At the HSE06 level, tetragonal Mn2CaO4 in I41/a shows a sizes of the largest moments within atomic spheres (Mn) of 3.31 μB. In the lab, Mn2CaO4 (orthorhombic, Pbcm) shows an ordered moment of 3.6 μB (for Mn, 4.2 K).

According to r2SCAN, tetragonal IrInO4 in I41md has a permittivity at 633 nm (ε1) of 6.5 and a permittivity at 633 nm (ε2) of 2.9.

At the r2SCAN level, Rh2CuZn in Cm shows a field gradient Vzz (Cu) of 2.05 ×10²¹ V/m², a field gradient's asymmetry (Cu) of 0.72, a quadrupole coupling size (Cu) of 10.9 MHz, a highest NQR line (Cu) of 5.91 MHz, a field gradient Vzz (Zn) of -3.06 ×10²¹ V/m² and a field gradient's asymmetry (Zn) of 0.35.

According to r2SCAN, tetragonal NiCoZr2Sb2 in I-42d has a volume of 18.8 Å³ per atom.

At the r2SCAN shifted to the HSE06 gap level, cubic Be4PuH12 in Im-3 shows an onset of direct absorption at 10 per μm of 4.18 eV, a direct absorption at 589 nm of 0.00 per μm and an efficiency of an ideal solar cell 0.5 μm thick by direct absorption of 0.9 %.

At the r2SCAN+U+rVV10 shifted to the HSE06 gap level, tetragonal MnK2CsBr5 in I4/mcm shows a refractive index at long wavelengths of 1.73, an electronic permittivity of 2.98, a refractive index at 589 nm of 1.76, a birefringence at long wavelengths of 0.019, a birefringence at 589 nm of 0.021 and a Abbe number of 34.

According to r2SCAN+rVV10, monoclinic PuPdRbS3 in P21/m has a states at Fermi level with spin-orbit coupling of 0.27 per eV per atom.

According to r2SCAN, tetragonal In5ZnCa in P4/mmm has an interband ε2 (0.5 eV) of 96, an interband ε2 (0.75 eV) of 61, an interband ε2 (1 eV) of 43, an interband ε2 (1.25 eV) of 34, an interband ε2 (1.5 eV) of 29 and an interband ε2 (2 eV) of 16.